Simulation summary

compound & symmetry & system & method & remark & result \\
\hline
reaction NH$_3$* + O* → NH$_2$* + OH* on Al/Cu-terminated θ-CuAl$_2$(101) & - & - & r2SCAN+rVV10//rev-vdW-DF2 & the same calculation in rev-vdW-DF2 missed its lab check; the surface itself rearranges & activation barrier from the separately adsorbed reactants 0.71 eV \\
Si vacancy with added 3 H near the interface of pseudomorphic Si0.5Ge0.5 on Si(001) & - & 3.4 Å from interface 1 on the Si side & HSE06 & one site in one model; shallow levels aren't counted & stable charge with the Fermi level at the VBM of Si0.5Ge0.5 0.00 e; stable charge with the Fermi level at the CBM of Si0.5Ge0.5 -1 e \\
zinc blende GaP & - & platinum atom occupying a gallium lattice site ($\mathrm{Pt_{Ga}}$), total spin moment of 1 μB in the -2 charge state and 0 μB in the -3 charge state & HISS & such values missed their lab check & emission width at 0 K (hole capture at charge -3) 0.15 eV \\
cubic CoSi$_2$ & Fm$\bar{3}$m & $\mathrm{H_{i}}$ diffusion, H surrounded by 2 Co and 2 Si at the rate-determining saddle point for three-dimensional diffusion & r2SCAN & rough, from a coarse k-mesh & relaxation volume 3.3 Å³ \\
the reaction CF2C(O)CC(CF3)O* → CF3C(O)CC(CF)O* + F* on Rh(100) & - & - & harmonic transition-state theory on rev-vdW-DF2 & this method missed its lab check on barriers & log10 of the forward rate constant in s⁻¹ (200 °C) 7.9; log10 of the forward rate constant in s⁻¹ (300 °C) 8.9; log10 of the forward rate constant in s⁻¹ (400 °C) 9.6; log10 of the backward rate constant in s⁻¹ (300 °C, per site at unit coverages) 2.0 \\
rutile SnO$_2$ & - & silver atom occupying a tin lattice site ($\mathrm{Ag_{Sn}}$), total spin moment of 1 μB in the 0 charge state and 2 μB in the -1 charge state & HISS & - & mass-weighted displacement ΔQ between the charge states (0/-1) 1.58 amu^½ Å; largest displacement of an atom between the charge states (0/-1) 0.12 Å \\
the reaction Al(C2H5)3F* + RuF4* → Al(C2H5)2F* + Ru(C2H5)F4* on Al/Ru-terminated RuAl(110) & - & - & RPBE//rev-vdW-DF2 & this method puts whole depositions too far uphill; a bond is so stretched that an adsorbate may be little more than its pieces & reaction energy (each species adsorbed separately) -0.64 eV \\
Mo & Im-3m & ordered alloy with Pd on 1 of 16 Mo sites, neutral Mo15Pd cell of symmetry Pm-3m, in tension along [100], other stresses relaxed & RPBE & - & true tensile stress (at 12.5% tensile strain) 19.8 GPa; true tensile stress (at 15% tensile strain) 18.5 GPa \\